Tl2HgSe2 (#72) was studied in r2SCAN+rVV10, where its atomic volume equals 30.6 A^3/atom.